Calculations on monoclinic Zr11ScNb2Rh10 (Cm) with HSEsol yield a density of states within about 0.4 eV of the Fermi level of 0.530 states/eV per atom.